Calculated properties

aluminum tantalum carbide (Al₄Ta₃C₆) (R-3m, No. 166) (in the unit cell of Al₄Hf₃C₆) was studied in PBE, where its density of states within about 0.4 eV of the Fermi energy equals 0.215 states/eV per atom.
Al3B3N5As (P3m1) was studied in revPBE (remark: doubtful), where its density of states within about 0.4 eV of the Fermi energy equals 0.073 states/eV per atom.
tantalum tungsten carbide (Ta₅W₂C₇) (R-3m, No. 166) (+2.25% biaxial strain in (0001), no Poisson relaxation) was studied in r2SCAN, where its density of states within about 0.4 eV of the Fermi energy equals 0.361 states/eV per atom and its average of the two in-plane principal stresses (tension taken as positive) equals 16.55 GPa.
the Sc-Fe-Sn compound ScFe₆Sn₆ (P6/mmm, No. 191) was studied in r2SCAN, where its density of states within about 0.4 eV of the Fermi energy equals 0.466 states/eV per atom, its spin polarisation near the Fermi level equals -19.36 % and its largest atomic spin magnetic moment equals 2.628 μ_B.
Within PBEsol, tantalum aluminum carbide (Ta₂Al₃C₄) (P6₃/mmc, No. 194) (biaxially strained by -2% in the (11-20) plane) is found to have a density of states within about 0.4 eV of the Fermi energy of 0.135 states/eV per atom, an E_strained − E_unstrained of 12.02 meV atom⁻¹ and an average of the two in-plane principal stresses (tension taken as positive) of -8.749 GPa.
ordered Ta₂.₅Nb₂.₅Ge₃ (Cm, No. 8) (+3.6% shear deformation between [010] and [100]) was studied in PBEsol, where its density of states within about 0.4 eV of the Fermi energy equals 0.401 states/eV per atom, its E_strained − E_unstrained equals 9.317 meV atom⁻¹ and its shear stress σs equals 5.024 GPa.
NbTaSi2 (Pmm2) (at 2.5 GPa) was studied in PBE, where its density of states within about 0.4 eV of the Fermi energy equals 0.477 states/eV per atom.
Within PBEsol, HfRu2IrO8 (Pmmm) is found to have a density of states within about 0.4 eV of the Fermi energy of 0.562 states/eV per atom.
Co3S4 (Fd-3m) was studied in LDA, where its density of states within about 0.4 eV of the Fermi energy equals 0.578 states/eV per atom.
Fe7Co4Pt3 (P4/mmm) was studied in PBEsol, where its density of states within about 0.4 eV of the Fermi energy equals 0.827 states/eV per atom, its spin polarisation near the Fermi level equals -55.61 % and its largest atomic spin magnetic moment equals 3.009 μ_B.
CoNi₃Ge₂Si₂ (Pmm2, No. 25) was studied in LDA, where its density of states within about 0.4 eV of the Fermi energy equals 0.376 states/eV per atom.
Within PBE, tantalum silicide (Ta₅Si₃) (P6₃/mcm, No. 193) (in the unit cell of Mo₅Si₃) (remark: doubtful: the average over energy may be far from the value at the Fermi level itself, and can even change the other way) is found to have a density of states within about 0.4 eV of the Fermi energy of 0.581 states/eV per atom.